We ran transition-state theory on ωB97M-V//r2SCAN+rVV10 on the reaction O-[C3H9Si]* + SiH2I2 → O-SiH2I* + [C3H9Si]I at a full inhibitor layer of (dimethylamino)trimethylsilane (bound by SiMe3(NMe2) + H* → SiC3H9* + C2H7N; 2.8 per nm²), less one molecule per cell, on amorphous SiO₂ with 4.1 OH/nm² (1.45 nm² cell, gas at 10 Pa) (remark: not checked against measurements; one patch of a glass that a learned potential made; the slab has a lower form; with estimated vibrations) and found that its log10 of the rate constant of the reaction from the adsorbed state in s⁻¹ (400 °C) is -5.1.
When the reaction MoO2Cl2 → MoO2Cl2* (between the inhibitors) at a full inhibitor layer of butanethiol (bound by BuSH → C4H9S* + ½ H2; 6.5 per nm²), less one molecule per cell, on bare NiAl(110) surface (0.92 nm² cell, gas at 10 Pa) is calculated with transition-state theory on rev-vdW-DF2//r2SCAN+rVV10 (remark: not checked against measurements; from a constrained structure, not a true saddle; the adsorbed precursor is ionized, so this holds only at about one per cell; the reference layer relaxed to a lower form; the top may be a constrained point on the way into the layer; with estimated vibrations), the log10 of the rate constant of the reaction from the adsorbed state in s⁻¹ (400 °C) is 4.7.
We ran transition-state theory on ωB97M-V//r2SCAN+rVV10 on the reaction BuSH → SBu* + H* (by S-H scission; BuSH = butanethiol) on hydroxylated m-HfO₂(1̄11) (2.3 terminal OH/nm², 2.3 bridging OH/nm²) (1.31 nm² cell, gas at 10 Pa) (remark: r2SCAN+rVV10 missed its lab check on sticking probabilities; with estimated vibrations) and found that its log10 of the rate constant of the reaction from the adsorbed state in s⁻¹ (250 °C) is 11.3.
We ran transition-state theory on rev-vdW-DF2//r2SCAN+rVV10 on the reaction Ru(cymene)(chd) → Ru(chd)* + cymene* (Ru(cymene)(chd) = (1,3-cyclohexadiene)(p-cymene)ruthenium) on bare molybdenum(110) (1.12 nm² cell, gas at 10 Pa) (remark: this method missed its lab check on sticking probabilities; a higher saddle may lie on the way; crowded by its periodic images; the adsorbed molecule has a nearly broken bond; with estimated vibrations) and found that its log10 of the rate constant of the reaction from the adsorbed state in s⁻¹ (250 °C) is -9.9.
When the reaction HfCp(NMe2)3 → Hf(C5H5)(NMe2)2* + NMe2* (HfCp(NMe2)3 = (cyclopentadienyl)tris(dimethylamido)hafnium) at a full inhibitor layer of aniline (bound by aniline → C6H6N* + ½ H2; 2.7 per nm²) on bare W(110) (1.48 nm² cell, gas at 10 Pa) is calculated with transition-state theory on rev-vdW-DF2//r2SCAN+rVV10 (remark: not checked against measurements; a structure isn't fully relaxed; from a constrained structure, not a true saddle; with estimated vibrations), the log10 of the rate constant of the reaction from the adsorbed state in s⁻¹ (250 °C) is -28.1.
We ran transition-state theory on optB88-vdW//r2SCAN+rVV10 on the reaction Ta(NtBu)(NMe2)3 → Ta(NtBu)(NMe2)2* + NMe2* (Ta(NtBu)(NMe2)3 = (tert-butylimido)tris(dimethylamido)tantalum) on bare copper(111) (1.48 nm² cell, gas at 10 Pa) (remark: r2SCAN+rVV10 missed its lab check on sticking probabilities) and found that its log10 of the rate constant of the reaction from the adsorbed state in s⁻¹ (250 °C) is 7.3.
We ran transition-state theory on HSE06-D3(BJ)//r2SCAN+rVV10 on the reaction RuCp2 → Ru(C5H5)* + C5H5* (RuCp2 = bis(cyclopentadienyl)ruthenium) on hydroxylated (0001) surface of wurtzite ZnO with 5.6 bridging OH groups per nm² (1.08 nm² cell, gas at 10 Pa) (remark: r2SCAN+rVV10 missed its lab check on sticking probabilities; from a constrained structure, not a true saddle; the polar slab has an unscreened field; with estimated vibrations) and found that its log10 of the rate constant of the reaction from the adsorbed state in s⁻¹ (250 °C) is -1.5.
We ran transition-state theory on HSE06-D3(BJ)//r2SCAN+rVV10 on the reaction N-H* + Ru(PhEt)(Et-chd) → N-Ru(Et-chd)(PhEt·H)* (Ru(PhEt)(Et-chd) = (1-ethyl-1,4-cyclohexadiene)(ethylbenzene)ruthenium) on amorphous Si₃N₄ surface with 4.3 F atoms and 4.3 NH groups per nm² (1.16 nm² cell, gas at 10 Pa) (remark: r2SCAN+rVV10 missed its lab check on sticking probabilities; a higher saddle may lie on the way; a lower path may exist; crowded by its periodic images; its edge-sharing tetrahedra may be unusually reactive; one patch of a glass that a learned potential made; the slab has a lower form; with estimated vibrations) and found that its log10 of the rate constant of the reaction from the adsorbed state in s⁻¹ (250 °C) is -9.8.
When the reaction O-[C3H9Si]* + MoCl5 → O-MoCl4* + [C3H9Si]Cl at a full inhibitor layer of (dimethylamino)trimethylsilane (bound by SiMe3(NMe2) + H* → SiC3H9* + C2H7N; 3.4 per nm²) on Si(100)-(2×1) with one Si–OH and one Si–H per dimer and all Si–OH sites along the same edge of the row (1.18 nm² cell, gas at 10 Pa) is calculated with transition-state theory on optB88-vdW//r2SCAN+rVV10 (remark: not checked against measurements; an electron may have moved between the precursor and the surface; from a constrained structure, not a true saddle; with estimated vibrations), the log10 of the rate constant of the reaction from the adsorbed state in s⁻¹ (400 °C) is -22.1.
When the reaction MoCl5 → MoCl4* + Cl* on F-terminated amorphous Al₂O₃ (7.2 F nm⁻²) (1.11 nm² cell, gas at 10 Pa) is calculated with transition-state theory on rev-vdW-DF2//r2SCAN+rVV10 (remark: this method missed its lab check on sticking probabilities; includes a rearrangement of the surface; one patch of a glass that a learned potential made; the adsorbed molecule has a nearly broken bond; the saddle may be that of another motion; the slab has a lower form; with estimated vibrations), the log10 of the rate constant of the reaction from the adsorbed state in s⁻¹ (250 °C) is -0.9.
When the reaction [C2H3O2]* + RuCpEt(CO)2 → [C2H3O2]Ru(C5H5)Et(CO)* + CO (RuCpEt(CO)2 = dicarbonyl(cyclopentadienyl)(ethyl)ruthenium) at a full inhibitor layer of acetic acid (bound by AcOH → C2H3O2* + ½ H2; 5.6 per nm²) on bare TiN(100) surface (1.78 nm² cell, gas at 10 Pa) is calculated with transition-state theory on rev-vdW-DF2//r2SCAN+rVV10 (remark: not checked against measurements; from a constrained structure, not a true saddle; with estimated vibrations), the log10 of the rate constant of the reaction from the adsorbed state in s⁻¹ (250 °C) is -38.5.
We ran transition-state theory on optB88-vdW//r2SCAN+rVV10 on the reaction HfCl4 → HfCl3* + Cl* at a full inhibitor layer of N,N-dimethylaniline (bound by PhNMe2 → C8H10N* + ½ H2; 1.9 per nm²) on bare ruthenium(0001) (1.57 nm² cell, gas at 10 Pa) (remark: not checked against measurements; from a constrained structure, not a true saddle; the inhibitors move aside, over an unknown barrier; the top may be a constrained point on the way into the layer; with estimated vibrations) and found that its log10 of the rate constant of the reaction from the adsorbed state in s⁻¹ (250 °C) is -0.2.
We ran transition-state theory on rev-vdW-DF2//r2SCAN+rVV10 on the reaction Hf(NMe2)4 → C8H23HfN4* + H* (by C-H scission; Hf(NMe2)4 = tetrakis(dimethylamido)hafnium) on bare TiC(100) (1.21 nm² cell, gas at 10 Pa) (remark: this method missed its lab check on sticking probabilities) and found that its log10 of the rate constant of the reaction from the adsorbed state in s⁻¹ (250 °C) is 5.4.
We ran transition-state theory on rev-vdW-DF2//r2SCAN+rVV10 on the reaction GeCl4 → GeCl3* + Cl* on Si₀.₅Ge₀.₅(100)-(2×1) slab with one H adsorbed on each atom of the surface dimers (1.22 nm² cell, gas at 10 Pa) (remark: this method missed its lab check on sticking probabilities; one random arrangement of the alloy; other bonds change too; with estimated vibrations) and found that its log10 of the rate constant of the reaction from the adsorbed state in s⁻¹ (250 °C) is -0.7.
When the reaction O-H* + Hf(MeCp)2Me(OMe) → O-Hf(MeCp)2(OMe)* + CH4 (Hf(MeCp)2Me(OMe) = methoxo(methyl)bis(methylcyclopentadienyl)hafnium) on a-Si₂N₂O with NH₂, OH and NH surface densities of 1.7, 3.4 and 3.4 nm⁻² (1.18 nm² cell, gas at 10 Pa) is calculated with transition-state theory on ωB97M-V//r2SCAN+rVV10 (remark: r2SCAN+rVV10 missed its lab check on sticking probabilities; its edge-sharing tetrahedra may be unusually reactive; one patch of a glass that a learned potential made; the slab has a lower form; with estimated vibrations), the log10 of the rate constant of the reaction from the adsorbed state in s⁻¹ (250 °C) is 1.5.
We ran transition-state theory on rev-vdW-DF2//r2SCAN+rVV10 on the reaction Hf(NEtMe)4 → Hf(NEtMe)3* + NEtMe* (Hf(NEtMe)4 = tetrakis(ethylmethylamido)hafnium) on clean WC(0001) (W-terminated) (0.88 nm² cell, gas at 10 Pa) (remark: this method missed its lab check on sticking probabilities; a lower, reacted state exists; crowded by its periodic images; with estimated vibrations) and found that its log10 of the rate constant of the reaction from the adsorbed state in s⁻¹ (250 °C) is 4.6.
When the reaction O-H* + HfCl4 → O-HfCl3* + HCl at a full inhibitor layer of aniline (bound by aniline + OH* → C6H6N* + H2O; 3.3 per nm²) on hydroxylated hexagonal La2O3(0001), with 10.0 OH per nm² (1.20 nm² cell, gas at 10 Pa) is calculated with transition-state theory on optB88-vdW//r2SCAN+rVV10 (remark: not checked against measurements; from a constrained structure, not a true saddle; the slab has a lower form; the surface has many forms, and lower ones may exist; with estimated vibrations), the log10 of the rate constant of the reaction from the adsorbed state in s⁻¹ (250 °C) is 3.1.
When the reaction [C6H5N]H* + Ru(EtCp)2 → [C6H5N]Ru(EtCp)* + EtCpH (Ru(EtCp)2 = bis(ethylcyclopentadienyl)ruthenium) at a full inhibitor layer of aniline (bound by aniline → C6H6N* + H*; 2.7 per nm²), less one molecule per cell, on clean NiSi(010) facet (space group No. 62 in the Pnma setting, shortest lattice vector b) (1.13 nm² cell, gas at 10 Pa) is calculated with transition-state theory on rev-vdW-DF2//r2SCAN+rVV10 (remark: not checked against measurements; crowded by its periodic images; from a constrained structure, not a true saddle; the slab has a lower form; with estimated vibrations), the log10 of the rate constant of the reaction from the adsorbed state in s⁻¹ (250 °C) is -24.9.
When the reaction O-H* + Ru(PhEt)(Et-chd) → O-Ru(PhEt)(Et-chd·H)* (Ru(PhEt)(Et-chd) = (1-ethyl-1,4-cyclohexadiene)(ethylbenzene)ruthenium) on amorphous MoO₃, OH coverage 4.1 nm⁻² (native MoOx model) (1.46 nm² cell, gas at 10 Pa) is calculated with transition-state theory on rev-vdW-DF2//r2SCAN+rVV10 (remark: this method missed its lab check on sticking probabilities; a lower path may exist; an upper limit; from a constrained structure, not a true saddle; one patch of a glass that a learned potential made; with estimated vibrations), the log10 of the rate constant of the reaction from the adsorbed state in s⁻¹ (250 °C) is -4.1.